First-principles data

[DFT-r2SCAN] Al2GeO5 (space group Cmcm): compression modulus = 217 GPa
[DFT-r2SCAN] Au₃Pt (space group P4/mmm, #123): compression modulus = 178 GPa
[DFT-r2SCAN] BiNa₅O₅ (space group C2/m, #12): compression modulus = 67 GPa
[DFT-r2SCAN] ε-NiIn (space group P6/mmm): compression modulus = 118 GPa